compound & symmetry & case & functional & remark & result \\
\hline
Ca2Rh3IrGa4 & P-4m2 & - & DFT-r2SCAN & - & principal EFG component V$_{zz}$ at the Ir site 26.0 ×10²¹ V/m²; electric field gradient asymmetry η at the iridium nucleus 0.00 \\
trigonal SrAs$_2$O$_6$ & P$\bar{3}$1m, trigonal & vacant As site & r2SCAN with HSE06 band edges & - & ε(+/0) − E$_v$ 1.69 eV \\
NbFe6Ge6 & P6/mmm & - & r2SCAN + SOC & - & magnetic anisotropy energy density -0.61 MJ/m³; magnetocrystalline anisotropy (MCA) -0.11 meV per magnetic atom \\
orthorhombic SnCdCu$_2$Te$_2$S$_2$ & Fmm2, orthorhombic & - & r2SCAN+rVV10 & - & rms atomic displacement of copper per Cartesian direction at 0 K 0.055 Å; rms atomic displacement of cadmium per Cartesian direction at 0 K 0.047 Å; rms atomic displacement of tin per Cartesian direction at 0 K 0.040 Å; rms atomic displacement of tellurium per Cartesian direction at 0 K 0.040 Å; rms atomic displacement of sulfur per Cartesian direction at 0 K 0.053 Å \\
tetragonal PtIr$_2$Mn & P4/mmm, tetragonal & - & DFT-r2SCAN & - & principal EFG component V$_{zz}$ at the Mn site 1.25 ×10²¹ V/m²; principal EFG component V$_{zz}$ at the Ir site -5.16 ×10²¹ V/m²; electric field gradient asymmetry η at the iridium nucleus 0.24 \\
orthorhombic Hf$_2$MgO$_5$ & Cmcm, orthorhombic & Al incorporated on the Hf sublattice, in the growth environment that most promotes this defect & r2SCAN with HSE06 band edges & further charges may be stable & defect formation energy of the +1 charge state for E$_F$ at the valence band edge 0.86 eV; defect formation energy of the 0 charge state for E$_F$ at the valence band edge 2.42 eV; defect formation energy of the -1 charge state for E$_F$ at the valence band edge 3.81 eV \\
ThCr2Si2-type SrCo2P2 & I4/mmm & - & r2SCAN + SOC & - & orbital moment μ$_L$ of Co for spins parallel to the a axis 0.009 μB \\
FrRbSb3 & Fmmm & - & r2SCAN+rVV10 shifted to the HSE06 gap & - & calculated absorption onset relative to the band gap 0.05 eV; α$_{dir}$(589 nm) 10 per μm \\
La3PdGe3 & Imm2 & - & DFT-r2SCAN & - & (ρλ)_max (worst transport axis) 368 ×10⁻¹⁶ Ω m² \\
rhombohedral Cr$_2$Se$_3$ & R$\bar{3}$c, rhombohedral & - & r2SCAN + SOC & - & orbital moment μ$_L$ of Cr for spins parallel to the c axis -0.003 μB; orbital moment μ$_L$ of Se for spins parallel to the c axis 0.008 μB; orbital moment μ$_L$ of Cr for spins parallel to the a axis -0.001 μB; orbital moment μ$_L$ of Se for spins parallel to the a axis 0.007 μB \\
tetragonal Ca$_2$Cs$_3$Cl$_6$ & I4/mmm, tetragonal & - & DFT-HSE06 & - & calculated band gap 1.59 eV \\
sinoite (Si$_2$ON$_2$) & - & Cl incorporated on the O sublattice, in the growth environment that most promotes this defect & r2SCAN with HSE06 band edges & further charges may be stable & formation energy (E$_F$ = E$_g$/2) 2.10 eV \\
orthorhombic Ir$_2$RhFe$_2$Y$_2$B$_4$ & Fmmm, orthorhombic & 193Ir Mössbauer parameters & DFT-r2SCAN & - & quadrupolar splitting for Ir 4.15 mm/s; principal EFG component V$_{zz}$ at the Ir site 24.0 ×10²¹ V/m²; electric field gradient asymmetry η at the iridium nucleus 0.88 \\
cubic ReHoBa$_2$O$_6$ & Fm$\bar{3}$m, cubic & - & DFT-r2SCAN & With all its spins parallel, the crystal lies 7.6 meV per spin above this order in r2SCAN, which is far more than in the model. So its spins don't follow the model, and none of these values can be relied on & paramagnetic Curie temperature θ$_p$ with 4f moments omitted 66 K \\
Ba3Al4O9 & P-1 & Cl on O's site, site 2i at 0.04 0.79 0.37, in the growth that favours it most & r2SCAN with HSE06 band edges & further charges may be stable & formation energy (E$_F$ = E$_g$/2) 0.50 eV \\
monoclinic Au$_2$PdLa$_8$ & C2/m, monoclinic & - & DFT-r2SCAN & - & principal EFG component V$_{zz}$ at the Au site 22.6 ×10²¹ V/m²; electric field gradient asymmetry η at the gold nucleus 0.39 \\